| Compound | Case | Theory | Remark | Shortest bond from adsorbate Al to surface Ir [Å] | Shortest bond from adsorbate Al to surface Al [Å] | Shortest bond from adsorbate H to surface Ir [Å] | Al-C bond length within the adsorbate [Å] | C-H bond length within the adsorbate [Å] |
|---|---|---|---|---|---|---|---|---|
| AlH(CH$_3$)_ad on the IrAl(110) facet terminated by both Al and Ir and already bearing PF$_3$ at a surface density of 2.9 nm⁻² | periodic surface cell of 1.02 square nanometres | rev-vdW-DF2 | a bond is so stretched that an adsorbate may be little more than its pieces | 2.41 | 2.93 | 1.64 | 1.95 | 1.10 |